Calculated properties

strontium aluminum silicide (SrAl$_{3}$Si) (I4mm, no. 107) was studied in DFT (PBEsol), where its Drude plasma energy (mean over directions) equals 5.125 eV, its Drude plasma energy (in the basal plane) equals 5.848 eV, its Drude plasma energy (along c) equals 3.223 eV, its resistivity times mean free path, ρλ (mean over directions) equals 15.58 10⁻¹⁶ Ω m², its resistivity times mean free path, ρλ (in the basal plane) equals 12.48 10⁻¹⁶ Ω m² and its resistivity times mean free path, ρλ (along c) equals 31.06 10⁻¹⁶ Ω m².

Within DFT (PBEsol), intermetallic YPdAu$_{4}$ (F$\bar{4}$3m, no. 216) is found to have a Drude plasma energy (mean over directions) of 4.495 eV, a resistivity times mean free path, ρλ (mean over directions) of 13.81 10⁻¹⁶ Ω m², a Poisson's ratio (Hill average) of 0.354, a longitudinal speed of sound in a polycrystal of 3.806 km/s, a transverse speed of sound in a polycrystal of 1.810 km/s and an elastic Debye temperature of 228.8 K.